- the reaction Mo(NH3)P* → Mo(NH3)* + P* on Mo/N-terminated β-Mo2N(001): harmonic transition-state theory on rev-vdW-DF2 (remark: this method missed its lab check on barriers; an earlier saddle may be higher; no saddle was found on the path) log10 of the forward rate coefficient in s⁻¹ at 200 °C 8.8, log10 of the forward rate coefficient in s⁻¹ at 300 °C 9.8, log10 of the forward rate coefficient in s⁻¹ at 400 °C 10.5, log10 of the reverse reaction rate per site in s⁻¹ at unit coverages and 300 °C 10.0